wurtzite AlN in P63mc, Pd on Al's site, net spin 1 μB at charge -2 and 0 μB at charge -3 by DD-r2SCAN (remark: the carrier changes its orbital on the way; such barriers missed their lab check, and real ones can be far lower) => classical capture barrier from the configuration-coordinate curves (electron capture at charge -2) 0.25 eV, Marcus capture barrier (electron capture at charge -2) 0.13 eV
ordered Mg0.75Cd0.25Te in P-43m, point defect Ru_{Mg}, an ordered alloy by DD-RSH-CAM (remark: spin-orbit coupling matters here, and is left out; less sure for a partly filled d or f shell) => transition level above valence band (+1/0) 0.63 eV, transition level below conduction band (+1/0) 2.72 eV, transition level above valence band (0/-1) 2.09 eV, transition level below conduction band (0/-1) 1.26 eV
bare (100) surface of TiN, ordered monolayer of the carboxylic acid C8H8O2 (R-COOH → RCOO* + ½ H2, R = benzyl), 3.2 molecules per nm², 2 per cell by rev-vdW-DF2 (remark: not checked against measurements) => reaction energy per molecule (from the uncoated surface and the gas, negative if favourable) -2.68 eV, reaction energy per area (from the uncoated surface and the gas, negative if favourable) -8.6 eV/nm², work function of the uncoated surface 3.19 eV
a bilayer of H-MoSTe (Te-Mo-S from the bottom) on H-MoSTe (S-Mo-Te from the bottom) sliding from AbA BaB to AbA CbC stacking, sites lettered from the bottom, anions in capitals by optB86b-vdW (remark: not checked against measurements; sensitive to the choice of valence shells) => interlayer binding energy (in AbA BaB stacking) 26.66 meV/Å², sliding barrier (out of AbA BaB stacking) 50.61 meV per unit cell, sliding barrier per area (out of AbA BaB stacking) 5.242 meV/Å², sliding barrier (out of AbA CbC stacking) 0.29 meV per unit cell, peak interlayer shear stress (out of AbA BaB stacking) 928 MPa
AuAl2 (gold dialuminide) in Fm-3m, point defect Si_{Au}, rich limits set by the pure elements or spontaneous vacancies, ignoring other compounds by RPBE on r2SCAN geometries (remark: not checked against measurements) => solution energy (Au-rich, Si from bulk Si) 1.51 eV, solution energy (Al-rich, Si from bulk Si) 0.26 eV
hydroxylated α-cristobalite SiO2(101) (single silanols, 4.9 OH/nm²), band of the antisymmetric C-H stretch of CH3 bonded to two Al (the higher in wavenumber of 2 such; one mode per cell) at the reacting site after the step O-SiMe3* + Al2Me6 → O-Al2Me5* + SiMe4 (earlier: SiMe3(NMe2) binds at O-H and loses NMe2 as HNMe2), 1.6 nm² cell by rev-vdW-DF2 (remark: the product may have lower forms) => mean length of the stretching bonds 1.102 Å
theta-aluminum(III) oxide in C2/m, Ca hopping between interstitial positions, path: the lowest for long-range travel along one line, charge +2 by HSE06 (remark: not checked against measurements) => lowest principal value of the saddle's elastic dipole less the ground state's orientation average (positive if it expands the crystal) -12.6 eV, middle principal value of the saddle's elastic dipole less the ground state's orientation average (positive if it expands the crystal) 0.7 eV, highest principal value of the saddle's elastic dipole less the ground state's orientation average (positive if it expands the crystal) 19.4 eV
(01-12) InF3, reaction In(acnac)* + 2 F* → In vacancy + InF2(acnac)(g) (acnac = 4-iminopent-2-en-2-olate) at a top In atom (originally bonded to 6 F), 1.17 nm² cell by ωB97M-V//r2SCAN+rVV10 (remark: not checked against measurements) => desorption energy of the etch product 4.41 eV
wurtzite ZnO in P63mc, Ag on Zn's site next to a vacancy of Zn, charge +1, spin 1, about C1 symmetry, nucleus: Ag with 4 O at 1.89 to 2.25 Å, part of the defect, 4.67 Å from the atom with the most spin by HSE06 (remark: transition-metal guests' couplings missed their lab check; the ground state is unsure) => principal ¹⁰⁷Ag hyperfine value (smallest in size) 3.20 MHz, principal ¹⁰⁷Ag hyperfine value (middle in size) -11.3 MHz, principal ¹⁰⁷Ag hyperfine value (largest in size) 16.2 MHz, core-polarization part of the isotropic ¹⁰⁷Ag hyperfine coupling 0.20 MHz
BiSbTe3 in P2/m, Fe on Bi's site, an ordered alloy by r2SCAN+rVV10 => unpaired electrons (charge 0) 5, unpaired electrons (charge -1) 4, local moment on the Fe atom (charge 0, in its PAW sphere) 3.58 μB, local moment on the Fe atom (charge -1, in its PAW sphere) 3.36 μB
β-Ga2O3 in C2/m, Fe on Ga's site next to Zn on Ga's site, charge +1, spin 3/2, on the Ga site with 4 O at a mean 1.84 Å and the Ga site with 6 O at a mean 2.00 Å, about C1 symmetry, nucleus: Zn with 4 O at 1.88 to 2.07 Å, part of the defect, 3.43 Å from the atom with the most spin by DD-PBE0 on HSE06 geometries (remark: the ground state is unsure; the isotropic part lacks core polarization) => isotropic ⁶⁷Zn hyperfine coupling a -0.15 MHz, axial ⁶⁷Zn hyperfine coupling b (A∥ = a + 2b) 0.42 MHz
Sr/1H-MoSe2 free-standing monolayer with one Se2 double vacancy, both Se atoms of a column removed (one Sr atom) by RPBE on r2SCAN+rVV10 geometries (remark: the same calculation in r2SCAN+rVV10 missed its lab check) => binding energy (at its deepest site, against the free atom, positive if bound) 2.53 eV, energy relative to the free atom (at the transition state for passing through) 2.14 eV, energy relative to an adatom on the pristine sheet (at its deepest site) -2.12 eV, energy relative to an adatom on the pristine sheet (at the transition state for passing through) 2.55 eV
amorphous In-Ga-Zn-O (In:Ga:Zn = 1:2:1), O atom (bonded to 1 In, 1 Ga and 1 Zn; 3.60 Å from the defect) at interstitial H (charge +1; as a hydroxyl; nearest metals Ga at 2.4 Å, Ga at 2.5 Å, In at 2.6 Å, Ga at 2.7 Å and In at 3.0 Å) by HSE06 on r2SCAN geometries (remark: such values missed their lab check; a learned potential made the glass) => quadrupole coupling C_Q of ¹⁷O 5.61 MHz
β-Si3N4(0001) with 6.0 NH2 and 6.0 NH per nm², band of the antisymmetric Mo-C stretch of C bonded to Mo and O (3 modes per cell) at the reacting site after the step Mo(CO)6 → Mo(CO)5* + CO, 1.5 nm² cell by r2SCAN+rVV10 (remark: not checked against measurements; the product may have lower forms; less sure, as it couples to atoms that were held) => infrared intensity (per cell, field normal to the surface) 1.0 km/mol
Si0.5Ge0.5(001)-(2×1) at the Si in-plane lattice parameter (ε = −2.0%), otherwise clean, reaction CH2* → CH* + H* (decomposition of an adsorbed fragment; the group's H moves to a surface Ge atom that is bonded to its site) bridging neighbouring atoms of two dimers in one row (Si and Si), 2.36 nm² cell by r2SCAN+rVV10 (remark: one random arrangement of the alloy; other bonds change too) => H-Ge distance at the transition state (a bond that the reaction forms) 1.71 Å, C-H distance at the transition state (a bond that the reaction breaks) 1.68 Å, lower bound on the transition state's imaginary frequency 1185 cm-1
Al-on-Si substitution at the tetragonal-WSi2(110)/3C-SiC(111) coincidence interface, Si-terminated on the SiC side, one solute atom per 0.71 nm², matched at 4:9 surface cells, rotated by 0.2°, SiC strained by -1.7% and -2.5% by PBEsol (remark: the same calculation in r2SCAN missed its lab check; an idealized interface, with no sites tried inside the SiC) => Rice-Wang change in the work of separation per solute atom (negative if embrittling) (solute on the WSi2 fracture surface) -0.21 eV
Ge(100)-(2×1), with one H on each dimer atom, C atom (in C2H6In; bonded to 3 H and In; one of 2 alike) of the adsorbed product of the step Ge-H* + InMe3 → Ge-InMe2* + CH4, coverage 0.78 per nm² by r2SCAN ΔSCF on r2SCAN+rVV10 geometries (remark: its lab check passed, but had no case like this; the product may have lower forms) => core-level C 1s binding energy (from the vacuum level of the adsorbate-free surface, calibrated to one measured line) 288.24 eV
AlH(CH3)2* dissociation to Al(CH3)2* and H* on the Al/Ir-terminated IrAl(110) surface with 15.6 preadsorbed Ir atoms per nm², 1.02 nm² cell by harmonic transition-state theory on optB88-vdW//rev-vdW-DF2 (remark: the same calculation in rev-vdW-DF2 missed its lab check on clean surfaces' barriers; a bond is so stretched that an adsorbate may be little more than its pieces; a pose with a barely broken bond is lower; an adsorbed state may be short-lived; it may split as it lands) => log10 of the forward rate constant in s⁻¹ (200 °C) 8.9, log10 of the forward rate constant in s⁻¹ (300 °C) 9.7, log10 of the forward rate constant in s⁻¹ (400 °C) 10.3
H interstitial defect in amorphous InGaZnO4, cooling rate = 270 K/ps by HISS (remark: a learned potential made the glass; the activation energy is too high, to judge by measurements) => standard deviation over samples of the long-range migration barrier from the deepest site (charge +1) 0.22 eV
lone Ru adatom at a step of Ag(100) whose edge runs along a close-packed row by RPBE (remark: the same calculation in r2SCAN+rVV10 missed its lab check on barriers; the adatom is metastable, as it's lower once it enters or rearranges the surface) => hopping barrier on the upper terrace 0.736 eV, hopping barrier along the step's foot 0.436 eV, barrier for descending the step by a hop, from its upper edge 0.967 eV, Ehrlich-Schwoebel barrier by a hop (descent saddle less terrace saddle) 0.234 eV, barrier for descending the step by exchange, from its upper edge 0.207 eV, Ehrlich-Schwoebel barrier by exchange (descent saddle less terrace saddle) -0.526 eV
gaseous AlMe(iBu), name: isobutyl(methyl)aluminium by G0W0@ωB97X-D3(BJ)//ωB97X-D3(BJ) (remark: not checked against measurements) => binding energy of occupied level 1 (counted from the highest, with levels of like energy grouped) 7.1 eV, binding energy of occupied level 2 (counted from the highest, with levels of like energy grouped) 9.4 eV, binding energy of occupied level 3 (counted from the highest, with levels of like energy grouped) 9.9 eV, binding energy of occupied level 4 (counted from the highest, with levels of like energy grouped) 11.6 eV, binding energy of occupied level 5 (counted from the highest, with levels of like energy grouped) 11.8 eV, binding energy of occupied level 6 (counted from the highest, with levels of like energy grouped) 12.0 eV
Pca2₁ ZrO2 with Ge on 3.12% and Ce on 3.12% of the cation sites, stress-free, one quasi-random Zr30GeCeO64 cell, uniform polarization reversal with the polar and spacer layers swapping roles by r2SCAN (remark: the same calculation in r2SCAN+rVV10 missed its lab check; real films switch at far lower fields) => intrinsic coercive field from the path's steepest slope (forward) 7.6 MV/cm, intrinsic coercive field from the path's steepest slope (backward) 6.3 MV/cm
CoSi (cobalt monosilicide) in P2_13, suspended (110)-oriented film, 1.86 nm in thickness,, 36 atomic layers, both faces Si-terminated and cut 0.58 Å above the next Co/Si layer, 300 K, current along [001], by projection on atomic spheres by r2SCAN (remark: magnetic here, unlike the bulk, perhaps spuriously; functionals differ widely on its moments) => share of the ballistic conductance (layer 31 from the top, Si) 0.3 %, share of the ballistic conductance (layer 32 from the top, Co/Si) 2.8 %, share of the ballistic conductance (layer 33 from the top, Co) 2.8 %, share of the ballistic conductance (layer 34 from the top, Co) 3.1 %, share of the ballistic conductance (layer 35 from the top, Co/Si) 5.5 %, share of the ballistic conductance (layer 36 from the top, Si) 1.2 %
monoclinic zirconium(IV) oxide, Nb_{Zr}–H_{i} pair, charge -1, spin 1/2, about C1 symmetry, nucleus: Zr with 7 O at 2.07 to 2.27 Å, 3.53 Å from the atom with the most spin by r2SCAN on HSE06 geometries (remark: hardly checked against measurements for such a metal; the isotropic part lacks core polarization; in a test radical the isotropic part was over 25% off the all-electron value) => axial ⁹¹Zr hyperfine coupling b (A∥ = a + 2b) 0.24 MHz